crystal, space group, case, functional, remark, result, experiment
trigonal Cd2ZnF6, P-3m1, -, SevenNet-l3i5 (machine-learned potential), -, single-crystal elastic constant C44 43.32 GPa; Poisson's ratio (Voigt–Reuss–Hill average) 0.406; polycrystalline longitudinal sound velocity 4.543 km s⁻¹; shear sound speed (polycrystalline) 1.807 km s⁻¹; Debye temperature from elastic constants 260.1 K, -
rhombohedral AlBAsSb, R3m, -, PW91, -, density of states within about 0.2 eV of the Fermi energy 0.164 states/eV per atom; Fermi-surface average of vF 3.811 10⁵ m/s, -
rhombohedral BaI2, R-3m, -, PET-OMat-S (machine-learned potential), doubtful: it includes the strain energy of another functional's geometry, E_f -1.89 eV per atom, BaI2 (Pnma): formation enthalpy = -605 kJ/mol (298 K)
orthorhombic W6Ag, Fmmm, "(100) biaxial strain, ε = +0.8%", DFT (PBEsol), -, cell volume per atom 16.0 Å³ per atom, -
orthorhombic MnNBr, Cmmm, pressure: 6 GPa, DFT (PBEsol), -, computed energy gap 0.00 eV, -
alpha-Sn, Fd-3m, -, PET-OMAD-S (machine-learned potential), -, Voigt–Reuss–Hill shear modulus 18.39 GPa; E_VRH 48.10 GPa; single-crystal elastic constant C11 57.69 GPa; single-crystal elastic constant C12 33.80 GPa; single-crystal elastic constant C44 24.55 GPa; Poisson's ratio (Voigt–Reuss–Hill average) 0.308, "C11 = 69 GPa (cubic, single crystal), C12 = 29.3 GPa (gray tin, 300 K), C44 = 36.2 GPa (semiconducting form); Sn (I41/amd): Young's modulus = 44.3 GPa (298 K, commercially pure), Poisson's ratio = 0.34 (298 K); Sn (β (tetragonal), I41/amd): shear modulus = 20.6 GPa"
SnGe2O6, C222, on the lattice of SnSi2O6, HSE06@PBE, -, computed energy gap 4.60 eV, -
trigonal TiReS3Se, P3m1, -, LDA (VWN), -, density of states within about 0.2 eV of the Fermi energy 0.643 states/eV per atom, -
MgO, -, "(001) biaxial strain, ε = +1%", GW (G0W0 from PBE), -, computed energy gap 7.03 eV, unstrained MgO (Fm-3m): band gap = 8.0 eV (probably optical gap)
trigonal Zn2SSe, P3m1, -, GLLB-SC, -, computed min. direct gap 2.606 eV, -
SbGaN2, P3m1, -, HSE06 hybrid DFT, -, computed energy gap 0.63 eV, -
trigonal InAlSb2, P3m1, uniaxial [11-20] strain of -1%, PBEsol+D3(BJ), doubtful: the gap is so narrow that the bands may be inverted, effective mass of electrons 0.03 m_e, -